First-principles data

The reaction Hf(NMe2)4 → C8H23HfN4* + H* (by C-H scission; Hf(NMe2)4 = tetrakis(dimethylamido)hafnium) at a full inhibitor layer of butylamine (bound by BuNH2 → C4H10N* + ½ H2; 6.1 per nm²), less one molecule per cell, on clean Cu(111) (supercell area of 1.48 nm²) was studied in r2SCAN+rVV10, where its Bader charge of the reacting Cu atom at the transition state equals 0.04 e, its Bader charge of the reacting C atom at the transition state equals 0.50 e and its Bader charge of the reacting H atom at the transition state equals -0.23 e.